DFT results

clean (0001) facet of Ru, H2O adsorbed on a full inhibitor layer of pivalic acid (bound by tBuCOOH → C5H9O2* + ½ H2; 3.8 per nm²), simulation cell cross-section 1.57 nm² by transition-state theory on rev-vdW-DF2//r2SCAN+rVV10 (remark: r2SCAN+rVV10 missed its lab check on layers' densities and losses) => activation energy for molecular desorption from the Arrhenius equation at 250 °C 0.80 eV, log10[k_des,mol (s⁻¹)] at 150 °C 7.2, log10[k_des,mol (s⁻¹)] at 250 °C 9.1, log10[k_des,mol (s⁻¹)] at 350 °C 10.3, log10[k_des,mol (s⁻¹)] at 450 °C 11.1
bare amorphous HfO2, MoF6 adsorbed, 1.19 nm² cell by transition-state theory on optB88-vdW//r2SCAN+rVV10 (remark: not checked against measurements; a lower, reacted state exists; includes a rearrangement of the surface; one patch of a glass that a learned potential made) => activation energy for molecular desorption from the Arrhenius equation at 250 °C 2.52 eV, log10[k_des,mol (s⁻¹)] at 150 °C -12.3, log10[k_des,mol (s⁻¹)] at 250 °C -6.6, log10[k_des,mol (s⁻¹)] at 350 °C -2.7, log10[k_des,mol (s⁻¹)] at 450 °C 0.1
clean (110) facet of W, W(CO)6 adsorbed on a full inhibitor layer of (dimethylamino)trimethylsilane (bound by SiMe3(NMe2) → SiC5H14N* + ½ H2; 2.0 per nm²), simulation cell cross-section 1.48 nm² by transition-state theory on optB88-vdW//r2SCAN+rVV10 (remark: not checked against measurements; with estimated vibrations) => activation energy for molecular desorption from the Arrhenius equation at 250 °C 0.51 eV, log10[k_des,mol (s⁻¹)] at 150 °C 10.5, log10[k_des,mol (s⁻¹)] at 250 °C 11.6, log10[k_des,mol (s⁻¹)] at 350 °C 12.4
dried a-SiO₂ with strained, exposed Si sites and 1.4 free OH/nm², bis(ethylcyclopentadienyl)ruthenium adsorbed on a full inhibitor layer of butanethiol (bound by BuSH → C4H9S* + H*; 0.7 per nm²), simulation cell cross-section 1.45 nm² by transition-state theory on r2SCAN+rVV10 (remark: not checked against measurements; one patch of a glass that a learned potential made; the slab has a lower form; with estimated vibrations) => activation energy for molecular desorption from the Arrhenius equation at 250 °C 0.87 eV, log10 of the prefactor of molecular desorption in s⁻¹ at 250 °C 18.2, log10[k_des,mol (s⁻¹)] at 150 °C 7.9, log10[k_des,mol (s⁻¹)] at 250 °C 9.9, log10[k_des,mol (s⁻¹)] at 350 °C 11.2
TiN(100) (clean surface), MoO2Cl2 adsorbed on a full inhibitor layer of isopropanol (bound by iPrOH → C3H7O* + ½ H2; 5.0 per nm²), less one molecule per cell,, simulation cell cross-section 1.78 nm² by transition-state theory on rev-vdW-DF2//r2SCAN+rVV10 (remark: not checked against measurements; it binds more strongly between the inhibitors; with estimated vibrations) => activation energy for molecular desorption from the Arrhenius equation at 400 °C 1.15 eV, log10[k_des,mol (s⁻¹)] at 250 °C 8.0, log10[k_des,mol (s⁻¹)] at 400 °C 10.5, log10[k_des,mol (s⁻¹)] at 550 °C 12.1